Simulation summary

hydroxyl-covered monoclinic HfO₂(1̄11) with OH densities of 2.3 nm⁻² (terminal) and 2.3 nm⁻² (bridging), surface O atom (bonded to Hf, and to W of the adsorbate; 0.2 Å above the adsorbate-free surface's top heavy atom) beside reacted WCl6 (split into Cl5W (on Hf and O) and Cl (on Hf)), surface coverage 0.76 nm⁻²; r²SCAN on r²SCAN+rVV10 geometries (remark: other products may be lower); Bader charge on O in the ground state -0.98 e
corundum (Al₂O₃), complex of substitutional Ga on the Al site and substitutional La on the Al site, charge 0, atom: O with 2 Al at 1.84 to 1.94 Å, 1 Ga at 1.88 Å and 1 La at 2.46 Å, 1.9 Å from the defect; r²SCAN; ground-state Bader charge of O -1.51 e; change in O Bader charge relative to the perfect crystal 0.17 e